Simulation summary

With HSE06, we obtain for Ce_Al in alpha-aluminum oxide (charge state +1) a separation between the cerium atom and each of its 3 nearest oxygen atoms of 2.05 angstrom, a Ce–O stretching force constant for the 3 nearest O neighbors of 15.4 eV/Å², a distance from Ce to each of its 4th through 6th closest O neighbors of 2.34 angstrom and a Ce–O stretching force constant for the 4th to 6th nearest O atoms of 3.3 eV/Å².